Computed values

| compound | space group | theory | remark | calculated E_CBM − E_VBM over the mesh k-points only (may exceed the true Eg, taken as 0 if below 0.1 eV) [eV] |
|---|---|---|---|---|
| MnRe2O6 | #136 | PBE+U | - | 0.00 |
| VAuBa4O6 | #63 | PBE+U | - | 0.64 |
| AlFeTm | #38 | DFT-PBE | 4f levels left out | 0.00 |
| MoFePb2O6 | #12 | PBE+U | - | 0.38 |